At the r²SCAN level, Te on a lattice site in carbon (Fd-3m) (q = +1, 1 unpaired spin) shows a Te self-force constant along the softest principal axis of 44.8 eV/Å², an on-site force constant of Te along the intermediate principal axis of 57.8 eV/Å² and a largest eigenvalue of the on-site force-constant matrix of Te of 58.7 eV/Å².